[DFT (PBEsol)] lanthanum phosphate (P6222), Si(P), 1 out of 6: net spin moment of the cell = 1 μB, largest spin moment on one atom = 0.138 μB